According to harmonic transition-state theory on optB88-vdW//rev-vdW-DF2, RuH(PF2)2(PF3)(ads) → Ru(PF2)2(PF3)(ads) + H(ads) on the Ru(0001) surface (remark: the same calculation in rev-vdW-DF2 missed its lab check on barriers; a ligand is bound by another atom than usual) has a log₁₀(k_−1/s⁻¹), reverse step, per site with θ = 1 for each reacting adsorbate, T = 300 °C of 10.3.
According to ωB97M(2)//PBE0-D3(BJ), the gas-phase reaction SnMe(NMe2)3 + H2O → SnMe(NMe2)2(OH) + HNMe2 (remark: not checked against measurements; the barrier from the reactants' complex may be much higher) has a ΔH‡ (298 K), one step, relative to separated reactants of 1.9 kJ mol⁻¹.
According to transition-state theory on rev-vdW-DF2//r2SCAN+rVV10, the reaction SiCl4(g) + H* → SiCl3* + HCl(g) (exchange with a surface group; the two bonds swap partners) at a surface Si atom at a step's edge on H-covered Si(001)-2×1 with unrebonded SB steps (4.73 nm² cell) (remark: not checked against measurements) has a log10 r (r in s⁻¹ per free site), from the gas phase at 1 Torr and 400 °C of -13.9, a log10 r (r in s⁻¹ per free site), from the gas phase at 1 Torr and 600 °C of -10.1, a log10 r (r in s⁻¹ per free site), from the gas phase at 1 Torr and 800 °C of -7.7, a log10 r (r in s⁻¹ per free site), from the gas phase at 1 Torr and 1000 °C of -6.1, a log₁₀ of the first-order rate constant for reaction from the adsorbed state, in s⁻¹, at 400 °C of -5.1 and a log₁₀ of the first-order rate constant for reaction from the adsorbed state, in s⁻¹, at 600 °C of -1.0.
According to r2SCAN with semicore states, an O atom (bonded to 2 In and 1 Zn at 1.84 to 2.14 Å) in amorphous InGaZnO4 of low density (5.53 g/cm³) (defect-free, quenched sample 3) (remark: such values missed their lab check; a learned potential made the glass) has a ¹⁷O quadrupole coupling constant (C_Q) of 4.97 MHz.